Simulation summary

Al8Ag4Ca (No. 139); r²SCAN; mean Bader basin volume (Ca) 14.3 Å³; mean Bader basin volume (Ag) 23.3 Å³; mean Bader basin volume (Al) 15.1 Å³
Li2AgPaSe4 (P2/m); r²SCAN; mean Bader basin volume (Li) 4.0 Å³; mean Bader basin volume (Ag) 19.2 Å³; mean Bader basin volume (Pa) 19.9 Å³; mean Bader basin volume (Se) 33.0 Å³
NaLiCO3 (P1); r²SCAN; mean Bader basin volume (Na) 8.4 Å³; mean Bader basin volume (Li) 3.1 Å³; mean Bader basin volume (C) 3.1 Å³; mean Bader basin volume (O) 16.5 Å³
Ga2Mg3Ba2 (No. 12); r²SCAN; mean Bader basin volume (Ba) 32.2 Å³; mean Bader basin volume (Mg) 13.9 Å³; mean Bader basin volume (Ga) 52.7 Å³
Li3CmBi2 (No. 164); r²SCAN; mean Bader basin volume (Li) 4.0 Å³; mean Bader basin volume (Cm) 24.2 Å³; mean Bader basin volume (Bi) 52.0 Å³
AgPt9Sc2 (No. 123); r²SCAN; mean Bader basin volume (Sc) 9.0 Å³; mean Bader basin volume (Pt) 17.4 Å³; mean Bader basin volume (Ag) 13.7 Å³
UDy2Cs2S6 (No. 12); r²SCAN+rVV10; mean Bader basin volume (Cs) 37.4 Å³; mean Bader basin volume (Dy) 15.8 Å³; mean Bader basin volume (U) 19.6 Å³; mean Bader basin volume (S) 33.0 Å³
Bi3Ba (No. 12); r²SCAN+rVV10; mean Bader basin volume (Ba) 29.7 Å³; mean Bader basin volume (Bi) 39.7 Å³
TiTeSe4 (No. 74); r²SCAN+rVV10; mean Bader basin volume (Ti) 9.8 Å³; mean Bader basin volume (Te) 21.3 Å³; mean Bader basin volume (Se) 30.8 Å³
SnFeMn2 (No. 44); r²SCAN; mean Bader basin volume (Mn) 13.3 Å³; mean Bader basin volume (Fe) 14.3 Å³; mean Bader basin volume (Sn) 20.6 Å³
TiFeRbS3 (No. 63); r²SCAN; mean Bader basin volume (Rb) 26.3 Å³; mean Bader basin volume (Fe) 11.4 Å³; mean Bader basin volume (Ti) 9.8 Å³; mean Bader basin volume (S) 27.3 Å³
Nb2Ba5O10 (No. 36); r²SCAN; mean Bader basin volume (Ba) 24.2 Å³; mean Bader basin volume (Nb) 9.0 Å³; mean Bader basin volume (O) 15.3 Å³
NbBS (No. 164); r²SCAN+rVV10; mean Bader basin volume (Nb) 11.6 Å³; mean Bader basin volume (B) 8.7 Å³; mean Bader basin volume (S) 22.0 Å³
lithium copper pyrophosphate (No. 15); r²SCAN+U; mean Bader basin volume (Li) 3.1 Å³; mean Bader basin volume (Cu) 11.8 Å³; mean Bader basin volume (P) 2.8 Å³; mean Bader basin volume (O) 17.1 Å³
Ga2ZrCl6 (P21/c); r²SCAN+rVV10; mean Bader basin volume (Ga) 22.8 Å³; mean Bader basin volume (Zr) 11.6 Å³; mean Bader basin volume (Cl) 30.2 Å³
Ni2CoSc3 (No. 65); r²SCAN; mean Bader basin volume (Sc) 10.8 Å³; mean Bader basin volume (Co) 20.3 Å³; mean Bader basin volume (Ni) 20.5 Å³
Au2CaSb (No. 225); r²SCAN; mean Bader basin volume (Ca) 12.7 Å³; mean Bader basin volume (Au) 25.3 Å³; mean Bader basin volume (Sb) 24.4 Å³
RhPd2O4 (No. 12); r²SCAN; mean Bader basin volume (Pd) 13.3 Å³; mean Bader basin volume (Rh) 11.1 Å³; mean Bader basin volume (O) 10.0 Å³
V2CSe2 (No. 164); r²SCAN+rVV10; mean Bader basin volume (V) 8.3 Å³; mean Bader basin volume (C) 11.4 Å³; mean Bader basin volume (Se) 23.2 Å³
HgRbI (No. 129); r²SCAN+rVV10; mean Bader basin volume (Rb) 28.4 Å³; mean Bader basin volume (Hg) 38.0 Å³; mean Bader basin volume (I) 55.3 Å³
Ga3Pt2Sc2Ge (No. 8); r²SCAN; mean Bader basin volume (Sc) 11.3 Å³; mean Bader basin volume (Pt) 23.7 Å³; mean Bader basin volume (Ga) 15.6 Å³; mean Bader basin volume (Ge) 17.8 Å³
Pd9Ti2Zr (No. 123); r²SCAN; mean Bader basin volume (Zr) 12.3 Å³; mean Bader basin volume (Ti) 9.7 Å³; mean Bader basin volume (Pd) 16.7 Å³
BiCu2Cs4As (No. 38); r²SCAN+rVV10; mean Bader basin volume (Cs) 39.2 Å³; mean Bader basin volume (Cu) 24.4 Å³; mean Bader basin volume (Bi) 51.5 Å³; mean Bader basin volume (As) 38.4 Å³
Ac3YO6 (No. 148); r²SCAN; mean Bader basin volume (Y) 12.9 Å³; mean Bader basin volume (Ac) 23.6 Å³; mean Bader basin volume (O) 17.8 Å³